Calculated properties

rhombohedral NiO [R-3m], -2.4% biaxial strain parallel to (11-20); WC; net spin moment: 0.00 μB per atom
CoPt2Ni3 [Cm], +2.4% biaxial strain in the (100) plane; PBEsol; net spin moment: 0.74 μB per atom